formula & symmetry & system & functional & remark & result \\
\hline
Pd$_2$LuSi$_2$ & I4/mmm, tetragonal & point defect Pt$_{Pd}$, 1 of 10 replaced & r2SCAN+SOC & - & average DOS within approximately ±0.4 eV of the Fermi level 0.451 states/eV per atom \\
Sn$_2$AlTi$_5$ (101) surface & I4/mcm, tetragonal & 11.5 Å thick & DFT-LDA & doubtful: it includes the strain energy of another functional's geometry & E$_{surf}$ 1.94 J/m² \\
HfTiBr6 & P-31m & - & r2SCAN+D3(BJ) & - & formation energy from the elements -1.70 eV atom⁻¹ \\
GaAl$_3$In$_2$P$_4$As$_2$ & C2, monoclinic & - & optB88-vdW & - & harmonic average of the effective mass of holes over crystal directions 0.223 m0 \\
CdPb$_3$Te$_4$ & R$\bar{3}$m, rhombohedral & point defect Cd$_{Te}$ (q = 0) (next to 3 Cd and 3 Pb), 32-site supercell, all Δμ = 0 relative to the elemental phases & DFT (PBEsol) & - & E$_f$ 1.75 eV \\
Ga$_3$Ni$_2$Ca$_3$ & P2$_1$/m, monoclinic & point defect Sc$_{Ca}$ (9-fold site), 1 of 12 replaced & BEEF-vdW & - & average DOS within approximately ±0.4 eV of the Fermi level 0.665 states/eV per atom \\
ZnHg$_2$MgTe$_4$ (11$\bar{2}$0) surface & R3m, rhombohedral & 9.0 Å thick & r2SCAN meta-GGA & - & E$_{surf}$ 0.21 J/m² \\
ZrNCl & - & sheet & DFT (PBEsol) & - & valence band maximum below the vacuum level 6.47 eV \\
Bi$_3$YO$_4$Se$_2$ & Amm2, orthorhombic & - & DFT-LDA & doubtful: it includes the strain energy of another functional's geometry & alloy formation enthalpy from the I4/mmm parent compounds Bi$_2$O$_2$Se and Y$_2$O$_2$Se 10.24 meV per atom \\
Al$_3$CuAg$_2$W$_2$ & P4mm, tetragonal & point defect Zr$_{W}$ (next to 4 Ag, 4 Al and 4 Cu), 1 of 8 replaced & HSE06 hybrid DFT & doubtful: it includes the strain energy of another functional's geometry & substitutional energy -1.73 eV \\
Al$_2$NiO$_4$ spinel & - & - & PBEsol+DMFT & - & maximum long-time d-shell magnetic moment in the paramagnetic phase 1.904 Bohr magnetons; highest instantaneous on-site magnetic moment of the d electrons 1.930 Bohr magnetons \\
NiRhNb$_6$ & Pm$\bar{3}$, cubic & point defect Nb$_{Ni}$ (q = 0), 32 atoms per supercell & v2-sregTM & - & average DOS within approximately ±0.4 eV of the Fermi level 0.956 states/eV per atom \\